Calculated properties

DD-PBE0 on HSE06 geometries run on IGZO (#10), Zn–Zn defect pair (ZnGa–ZnGa), Ga and Zn ordered in rows, charge +1, spin 3/2, about Cs symmetry, nucleus: Zn with 5 O at 1.96 to 2.07 Å, part of the defect, 2.0 Å from the atom with the most spin finished: zinc-67 nuclear quadrupole coupling constant (NQCC) = -25.0 MHz, local spin population from Voronoi analysis = -0.011 electrons